Formula  Space group  System  Theory  V/N [A^3/atom]
Be$_{4}$Se$_{3}$O  P$\bar{4}$3m  -1% [110] uniaxial strain  DFT (r2SCAN)  14.0